## In3Pt2Sc3 in Cmcm
r2SCAN results
mean ε2 of the transitions between bands from 800 to 2500 nm: 39.6
mean absorption of a small sphere in water from 700 to 1350 nm: 6.1 μm² per μm³
mean absorption of a small sphere in water from 400 to 700 nm: 19.1 μm² per μm³

## Y4BSe3 in Cmmm
r2SCAN results
mean ε2 of the transitions between bands from 800 to 2500 nm: 8.3
mean absorption of a small sphere in water from 700 to 1350 nm: 10.7 μm² per μm³
mean absorption of a small sphere in water from 400 to 700 nm: 18.0 μm² per μm³

## Ti3MgN4 in Cmmm
r2SCAN results
mean ε2 of the transitions between bands from 800 to 2500 nm: 5.5
mean absorption of a small sphere in water from 700 to 1350 nm: 20.4 μm² per μm³
mean absorption of a small sphere in water from 400 to 700 nm: 16.3 μm² per μm³

## 211 MAX phase AlNb2C
r2SCAN results
mean ε2 of the transitions between bands from 800 to 2500 nm: 19.9
mean absorption of a small sphere in water from 700 to 1350 nm: 5.8 μm² per μm³
mean absorption of a small sphere in water from 400 to 700 nm: 11.1 μm² per μm³

## Al9Ni2Sr in P6/mmm
r2SCAN results
mean ε2 of the transitions between bands from 800 to 2500 nm: 30.8
mean absorption of a small sphere in water from 700 to 1350 nm: 3.8 μm² per μm³
mean absorption of a small sphere in water from 400 to 700 nm: 9.4 μm² per μm³

## TiVGeC in P-3m1
r2SCAN results
mean ε2 of the transitions between bands from 800 to 2500 nm: 35.4
mean absorption of a small sphere in water from 700 to 1350 nm: 5.6 μm² per μm³
mean absorption of a small sphere in water from 400 to 700 nm: 12.9 μm² per μm³

## YSi2 in Cmmm
r2SCAN results
mean ε2 of the transitions between bands from 800 to 2500 nm: 44.9
mean absorption of a small sphere in water from 700 to 1350 nm: 4.0 μm² per μm³
mean absorption of a small sphere in water from 400 to 700 nm: 14.2 μm² per μm³

## Zn2ZrGe2 in P-3m1
r2SCAN results
mean ε2 of the transitions between bands from 800 to 2500 nm: 24.0
mean absorption of a small sphere in water from 700 to 1350 nm: 4.2 μm² per μm³
mean absorption of a small sphere in water from 400 to 700 nm: 10.3 μm² per μm³

## Ta3HfSi2 in Fmm2
r2SCAN results
mean ε2 of the transitions between bands from 800 to 2500 nm: 28.5
mean absorption of a small sphere in water from 700 to 1350 nm: 5.5 μm² per μm³
mean absorption of a small sphere in water from 400 to 700 nm: 11.7 μm² per μm³

## Sn2Pd2Nd in P4/nmm
r2SCAN results
mean ε2 of the transitions between bands from 800 to 2500 nm: 24.8
mean absorption of a small sphere in water from 700 to 1350 nm: 6.6 μm² per μm³
mean absorption of a small sphere in water from 400 to 700 nm: 23.5 μm² per μm³

## Rh6MgAs4 in P-6m2
r2SCAN results
mean ε2 of the transitions between bands from 800 to 2500 nm: 29.7
mean absorption of a small sphere in water from 700 to 1350 nm: 5.5 μm² per μm³
mean absorption of a small sphere in water from 400 to 700 nm: 12.6 μm² per μm³

## Y4TeS2 in R-3m
r2SCAN+rVV10 results
mean ε2 of the transitions between bands from 800 to 2500 nm: 34.1
mean absorption of a small sphere in water from 700 to 1350 nm: 7.9 μm² per μm³
mean absorption of a small sphere in water from 400 to 700 nm: 27.5 μm² per μm³

## CuNbTi in P4/nmm
r2SCAN results
mean ε2 of the transitions between bands from 800 to 2500 nm: 38.3
mean absorption of a small sphere in water from 700 to 1350 nm: 3.83 μm² per μm³
mean absorption of a small sphere in water from 400 to 700 nm: 12.7 μm² per μm³

## Zr4GeC3 in P63/mmc
r2SCAN results
mean ε2 of the transitions between bands from 800 to 2500 nm: 23.2
mean absorption of a small sphere in water from 700 to 1350 nm: 5.5 μm² per μm³
mean absorption of a small sphere in water from 400 to 700 nm: 15.9 μm² per μm³

## BaNb4O6 in P4/mmm
r2SCAN results
mean ε2 of the transitions between bands from 800 to 2500 nm: 7.4
mean absorption of a small sphere in water from 700 to 1350 nm: 5.8 μm² per μm³
mean absorption of a small sphere in water from 400 to 700 nm: 16.8 μm² per μm³

## MnFeCo2 in Fm-3m
r2SCAN results
mean ε2 of the transitions between bands from 800 to 2500 nm: 37.5
mean absorption of a small sphere in water from 700 to 1350 nm: 4.3 μm² per μm³
mean absorption of a small sphere in water from 400 to 700 nm: 11.5 μm² per μm³